With diffusion Monte Carlo on cohesion (with LDA's fixed nodes), we obtain for Al4(P2S6)3 (C2) a cohesive energy by diffusion Monte Carlo of 3.72 eV per atom.